We ran GGA-PBEsol on full-Heusler NbFe2Al in Fm-3m (-1% biaxial strain in the (110) plane) and found that its energy relative to the unstrained cell is 3.965 meV/atom and its mean in-plane stress, positive in tension is -4.791 GPa.